Calculated properties

crystal  space group  system  method  average outward displacement of the defect's nearest neighbors [Å]  max. displacement of host atoms [Å]
Mg6ZnAl  P-6m2  neutral Zn vacancy, 48-atom cell  r²SCAN  0.024  0.059
Pt$_5$TlP  P4/mmm, No. 123  neutral thallium-on-phosphorus antisite defect, 28-site supercell  r²SCAN  0.187  0.189
Ti$_5$In$_6$  Immm, No. 71  neutral titanium vacancy (site 2 of 3), 33-site supercell  r²SCAN  -0.118  0.433
Ba$_3$Ti$_2$SnO$_9$  P-3m1, No. 164  neutral barium vacancy (site 2 of 2), 30-site supercell  r²SCAN  0.016  0.092